{"compound": "Cl2 adsorbed on bare monoclinic HfO2(001)", "system": "coverage 0.95 per nm², intact", "method": "r²SCAN+rVV10", "remark": "partly dissociated, with a bond stretched by over 18%; the surface is metastable, as it has a lower form; at best metastable, as a reacted form is lower in r2SCAN+rVV10; a bond of the surface opens", "shortest interfacial Cl-Hf bond, adsorbate Cl to substrate Hf [Å]": 2.58, "shortest interfacial Cl-O bond, adsorbate Cl to substrate O [Å]": 1.89, "maximum adsorption-induced Cl–Cl bond length change [Å]": 0.399}